First-principles data

alpha-Al2O3 [R-3c], Ga on Al's site next to interstitial O, charge +1, spin 1/2, about C1 symmetry, nucleus: O with 1 O at 1.32 Å and 2 Al at 1.88 to 2.03 Å, 1.32 Å from the atom with the most spin by PBEsol on HSE06 geometries → isotropic hyperfine parameter a for ¹⁷O -11.8 MHz, ¹⁷O dipolar hyperfine coupling T (A∥ = a_iso + 2T) -46.6 MHz, ¹⁷O quadrupole coupling constant -13.7 MHz, N↑ − N↓ in the atom's Voronoi cell 0.254 electrons
baddeleyite-type hafnia, tin substitutional on hafnium complexed with a fluorine substitutional on oxygen, charge 0, spin 1/2, on the O site with 3 Hf at a mean 2.08 Å, about C1 symmetry, nucleus: O with 2 Hf at 2.01 to 2.10 Å and 1 Sn at 2.05 Å, 2.05 Å from the atom with the most spin by PBEsol on HSE06 geometries (remark: this charge is never the stable one) → isotropic hyperfine parameter a for ¹⁷O -64.2 MHz, ¹⁷O dipolar hyperfine coupling T (A∥ = a_iso + 2T) -11.1 MHz, ¹⁷O quadrupole coupling constant -2.23 MHz, N↑ − N↓ in the atom's Voronoi cell 0.075 electrons
m-zirconium dioxide, lithium substitutional on zirconium, charge -2, spin 1/2, about C1 symmetry, nucleus: O with 3 Zr at 2.05 to 2.20 Å, 2.72 Å from the atom with the most spin by r²SCAN on HSE06 geometries (remark: this charge is never the stable one; in a test radical the isotropic part was over 25% off the all-electron value) → isotropic hyperfine parameter a for ¹⁷O -12.8 MHz, ¹⁷O dipolar hyperfine coupling T (A∥ = a_iso + 2T) -9.49 MHz
HZO [Pc, No. 7], scandium substitutional on hafnium complexed with a carbon substitutional on oxygen, polar orthorhombic phase, Hf and Zr in alternate (001) planes, charge 0, spin 1/2, on the O site with 2 Hf and 1 Zr at a mean 2.11 Å, about C1 symmetry, nucleus: O with 1 C at 1.39 Å, 1 Sc at 2.05 Å and 1 Zr at 2.12 Å, 1.39 Å from the atom with the most spin by DD-PBE0 on HSE06 geometries (remark: this charge is never the stable one) → isotropic hyperfine parameter a for ¹⁷O -15.2 MHz, ¹⁷O dipolar hyperfine coupling T (A∥ = a_iso + 2T) -25.7 MHz, ¹⁷O quadrupole coupling constant -6.82 MHz, N↑ − N↓ in the atom's Voronoi cell 0.150 electrons